Computed values

At the r²SCAN level, the (100) surface of ZrTi3O8 [Pca21] (remark: with the H2O and NH3 split) shows a H2O adsorption energy minus NH3 adsorption energy on a metal/metalloid cation of -0.68 eV.
At the r²SCAN level, the (100) surface of CoAlO3 [Pna21] (remark: with the H2O and NH3 split) shows a H2O adsorption energy minus NH3 adsorption energy on a metal/metalloid cation of -0.69 eV.